Computed values

Task: estimate the DFT-r2SCAN result for PdAgGa3 (C2/m).
Answer: L* 85, CIELAB red-green coordinate a* 2, b* 2 and metric chroma C*_ab 2

Q: What does DFT-r2SCAN give for Sr2Cu5Si3 (Ibam, orthorhombic)?
A: The L* is 81, the CIELAB red-green coordinate a* is -1, the b* is 15 and the metric chroma C*_ab is 15.

Task: estimate the DFT-r2SCAN result for La2Rh5P2 (P4/mmm, tetragonal).
Answer: L* 78, CIELAB red-green coordinate a* -1, b* 5 and metric chroma C*_ab 5

Q: What does DFT-r2SCAN give for Y5PtAu2 (Pbam, orthorhombic)?
A: The L* is 77, the CIELAB red-green coordinate a* is 1, the b* is 7 and the metric chroma C*_ab is 7.

Q: What does DFT-r2SCAN give for LaMnNiGe2 (I-4m2, tetragonal)?
A: The L* is 75, the CIELAB red-green coordinate a* is -1, the b* is 1 and the metric chroma C*_ab is 1.

Q: What does r²SCAN+rVV10 give for Sr3Y3MgS8 (R-3m, rhombohedral)?
A: The L* is 41, the CIELAB red-green coordinate a* is -2, the b* is -8 and the metric chroma C*_ab is 8.

Task: estimate the DFT-r2SCAN result for CaMnIrSi2 (I-4m2, tetragonal).
Answer: L* 76, CIELAB red-green coordinate a* 0.00, b* 9 and metric chroma C*_ab 9

Task: estimate the DFT-r2SCAN result for Ta6FeGa2 (P-62m, hexagonal).
Answer: L* 78, CIELAB red-green coordinate a* 1, b* 3 and metric chroma C*_ab 3